r2SCAN run on Ru2Si [I4/mmm] finished: modulus of rigidity = 157 GPa, elastic modulus (E) = 398 GPa, Poisson's ratio ν = 0.27, mass density = 9.92 g cm⁻³, modulus of hydrostatic compression = 288 GPa, universal anisotropy index (5G_V/G_R + K_V/K_R − 6) = 0.01 [experiment: Ru2Si (Pnma): density = 9.749 g/cm³ (X-ray)]
r2SCAN run on SrZn5 [Pnma] finished: computed bandgap energy = 0.00 eV
r2SCAN run on La2YAl2 [Immm] finished: (ρλ)_max (worst transport axis) = 28.6 ×10⁻¹⁶ Ω m²
r2SCAN run on YPtSn [P-62m] finished: N(E_F) including spin-orbit coupling = 0.29 per eV per atom